Computed values

auricupride (AuCu3), Cu-site Ta, 1 in every 24 substituted
functional: rev-vdW-DF2
remark: doubtful: it includes the strain energy of another functional's geometry
substitution energy: 0.81 eV

SrMg2CrN4 (space group Pmn21, orthorhombic), N-site S (site 1 of 3), 1 in every 16 substituted
functional: MACE-MPA-0 (machine-learned potential)
substitution energy: -0.38 eV

Sc2Ni9Ga (space group P4/mmm, tetragonal), Ni-site Zn (site 3 of 4), 1 in every 36 substituted
functional: r2SCAN+rVV10
remark: doubtful: it includes the strain energy of another functional's geometry
substitution energy: -0.16 eV

BaLa2ZnO5 (space group I4/mcm, tetragonal), Ba-site Pb, 1 in every 4 substituted
functional: DFT (PBEsol)
substitution energy: 4.06 eV

NbIrCo2 (space group P4/mmm, tetragonal), Co-site Ni, 1 in every 16 substituted
functional: HSE06 hybrid DFT
substitution energy: -0.53 eV

cubic trimagnesium dinitride, Mg-site Pd, 1 in every 24 substituted
functional: rev-vdW-DF2
remark: doubtful: it includes the strain energy of another functional's geometry
substitution energy: 3.63 eV

Pb7SSe2Te4 (space group P1), Bi substituting for Te (site 4 of 4), 1 in 8
functional: BLYP
remark: doubtful: it includes the strain energy of another functional's geometry
substitution energy: 1.70 eV

ilmenite-type zinc metagermanate (space group R-3, rhombohedral), Ge-site As, 1 in every 8 substituted
functional: DFT-LDA
remark: doubtful: it includes the strain energy of another functional's geometry
substitution energy: 3.14 eV

Ir5Al (space group Cmmm, orthorhombic), Ir-site Fe (site 1 of 3), 1 in every 30 substituted
functional: DFT (PBEsol)
substitution energy: 0.27 eV

tetragonal SrCuO2, Cu-site Sn, 1 in every 8 substituted
functional: vdW-DF3-opt1
remark: doubtful: it includes the strain energy of another functional's geometry
substitution energy: -1.06 eV

Sc5Hf3N8 (space group R-3m), P substituting for N (next to 3 Hf and 3 Sc), 1 in 16
functional: HSE06 hybrid DFT
substitution energy: 3.56 eV

Ge3Si5 (space group I-42m, tetragonal), Ge-site Ga (site 1 of 2), 1 in every 12 substituted
functional: r2SCAN+rVV10
substitution energy: 0.54 eV

C15 NbCr2 (space group Fd-3m), Ta substituting for Cr, 1 in 16
functional: vdW-DF-cx
remark: doubtful: it includes the strain energy of another functional's geometry
substitution energy: 0.44 eV

α-tungstia (space group P4/ncc, tetragonal), W-site Ag, 1 in every 8 substituted
functional: DFT (PBEsol)
remark: doubtful
substitution energy: 13.29 eV

Ba2SrCaTe4 (space group P2/m), Bi substituting for Te (next to 3 Ba, 2 Ca and 1 Sr), 1 in 16
functional: vdW-DF-C09
remark: doubtful: it includes the strain energy of another functional's geometry
substitution energy: 2.77 eV

HfNAt, N-site P in a sheet, 1 in every 8 substituted
functional: SOGGA
remark: doubtful: it includes the strain energy of another functional's geometry
substitution energy: 3.29 eV